Computed values

crystal; system; functional; remark; net Pt growth per cycle at 100 °C [atoms/nm²]; net Pt growth per cycle at 200 °C [atoms/nm²]; net Pt growth per cycle at 400 °C [atoms/nm²]
thermal ALD of Pt on Pt(111) from Pt(CH2CHCH2)2, then H2; doses: 10 Pa for 2 s then 100 Pa for 10 s, with 5 s purges; a mean-field microkinetic model on rev-vdW-DF2 (worse than guessing on published processes); "this model missed its lab check; the precursor already loosens a ligand as it lands; the model has no sink for the precursor's carbon, so any that stays limits growth; unlimited, CVD-like growth from an endless supply of gas, with solid C favoured"; 62; 17000; 20